{"formula": "P solute atom at the [001] symmetric tilt Σ5 (310) grain boundary in face-centred cubic Cu", "case": "substituting on the most compressed Cu site, one solute atom per 0.81 nm²", "xc": "r2SCAN meta-GGA", "remark": "this method missed its lab check", "segregation energy from a substitutional site in bulk Cu (negative if bound) [eV]": -0.73}